Calculated properties

r2SCAN+SOC predicts that monoclinic Ca3CeTh2P6 (space group C2/m, #12) has a valence spin splitting of 0.00 meV, a valence spin splitting coefficient α of 0.00 eV Å, a conduction spin splitting of 0.00 meV and a conduction spin splitting coefficient α of 0.00 eV Å. r2SCAN meta-GGA gives monoclinic Y2CuB4O10 (space group P21/c, #14) a bulk over shear modulus of 1.74, a longitudinal sound speed of 8.62 km/s, a transverse sound speed of 4.91 km/s, a mean sound speed of 5.46 km/s, a Debye temperature of 779 K and a minimum lattice thermal conductivity of 2.4 W/(m K). r2SCAN meta-GGA predicts that orthorhombic DyPtAl (space group Pnma, #62) has a width of hyperbolic range of 0.00 eV and a mean interband ε2 from 800 to 2500 nm of 38. r2SCAN meta-GGA gives tetragonal Cr2Pd9Bi (space group P4/mmm, #123) a mean Bader charge (Cr) of 1.01 e, a mean Bader charge (Pd) of -0.30 e and a mean Bader charge (Bi) of 0.70 e. r2SCAN meta-GGA predicts that cubic ZrCoRhGa (space group F-43m, #216) has a permittivity at 633 nm (ε1) of 13 and a permittivity at 633 nm (ε2) of 15. r2SCAN+U gives tetragonal Mg30ZnVO32 (space group P4/mmm, #123) a magnetisation of 0.058 T. r2SCAN meta-GGA gives RuPd3Pt12 (space group P4/mmm) a volume of 15.1 Å³ per atom. r2SCAN+rVV10 gives monoclinic K3La2CeTe6 (space group C2/m, #12) a mean electron effective mass of 18.00 electron masses. r2SCAN meta-GGA gives SrPd3B (space group I4mm) an interband ε2 (3 eV) of 13 and an interband ε2 (5 eV) of 5.0. r2SCAN meta-GGA gives RbH2PO4·H2O (space group P21/c) an electrons per atom (filled shells, Rb 4p) of 6.0, a band centre from the valence band top (filled shells, Rb 4p) of -7.79 eV, an electrons per atom (filled shells, H 1s) of 0.4, a band centre from the valence band top (filled shells, H 1s) of -6.54 eV, an electrons per atom (filled shells, P 3p) of 1.1 and a band centre from the valence band top (filled shells, P 3p) of -4.82 eV. r2SCAN meta-GGA predicts that Sc2RuPtGa4 (space group Amm2) has a width of hyperbolic range of 0.00 eV and a mean interband ε2 from 800 to 2500 nm of 33. r2SCAN meta-GGA predicts that rhombohedral CaEuU2O8 (space group R-3m, #166) has a shear modulus of 62.2 GPa, a Young's modulus of 166 GPa, a Poisson ratio of 0.33, a density of 8.48 g/cm³, a hydrostatic bulk modulus of 163 GPa and a universal anisotropy index of 1.7. r2SCAN+rVV10 gives K3PrDy2S6 (space group C2/m) a mean Bader basin volume (K) of 20.8 Å³, a mean Bader basin volume (Pr) of 19.7 Å³, a mean Bader basin volume (Dy) of 15.9 Å³ and a mean Bader basin volume (S) of 33.5 Å³. r2SCAN meta-GGA predicts that orthorhombic CaLa2Zn8 (space group Immm, #71) has a plasma frequency of 2.86 eV, a rms Fermi velocity of 3.41 ×10⁵ m/s, a resistivity times mean free path of 22.2 ×10⁻¹⁶ Ω m², a lowest plasma frequency of 2.52 eV, a highest plasma frequency of 3.14 eV and a resistivity times mean free path along best axis of 18.6 ×10⁻¹⁶ Ω m². r2SCAN meta-GGA gives tetragonal VFeNi6 (space group P4/mmm, #123) a shear modulus of 111 GPa, a Young's modulus of 285 GPa, a Poisson ratio of 0.29, a density of 8.78 g/cm³, a hydrostatic bulk modulus of 226 GPa and a universal anisotropy index of 0.70. r2SCAN+U gives monoclinic BaMn(PO4)2 (space group C2/m, #12) an electrons per atom (filled shells, O 2p) of 5.0 and a band centre from the valence band top (filled shells, O 2p) of -2.79 eV.